the gas-phase reaction Al(CH3CH(CH3)O)(CH3)2 + SiH(OSiH3)3 → Al(Si(OSiH3)3)(CH3CH(CH3)O)(CH3) + CH4, second reactant: a molecular model of a hydride; surface modeled: silica
functional: ωB97X-D3(BJ)
Al-Si distance (new bond, first product): 2.44 Å
first-product Mayer bond order for the newly created Al–Si bond: 0.85
q_Al (Hirshfeld, product 1): 0.48 e
r_H–C (new bond in product 2): 1.10 Å
Mayer bond order between the newly bonded H and C atoms in the second product: 1.00

gaseous Al(SiH3)Cl2
functional: PBE0-D3(BJ)
Al-Si bond distance, center to ligand: 2.430 Å
Al-Cl bond distance, center to ligand: 2.090 Å
central Al atomic charge from intrinsic atomic orbitals: 0.82 e
net Bader charge on the Al center: 2.19 e